First-principles data

Calculations on VI2 (Pbcn) with r²SCAN+U+rVV10 yield a crystal density of 5.37 g/cm³ and an E_hull (compound itself excluded from the hull) of 88 meV atom⁻¹. Measurements on VI2 (P-3m1) find a density of 5.25 g/cm³ (X-ray density). With r²SCAN+D4, we obtain for rhombohedral Bi3AlO6 (No. 146) a magnetic moment per atom of 0.00 μB/atom. With DD-r²SCANH, we obtain for Mg(ClO4)2·4H2O (C2/m) a difference between the lowest direct and fundamental band gaps (E_dir − E_g) in DD-r2SCANH of 0.12 eV. Calculations on Na2HgGeTe4 (I-42m) with HSEsol yield a computed band gap of 0.45 eV.